Formula & Symmetry & Method & Volume [Å3/atom] \\
\hline
LaPd$_3$Au$_2$ & P6/mmm, no. 191 & r²SCAN & 19.5 \\
K2AgSbO4 & I-4 & PBEsol & 18.0 \\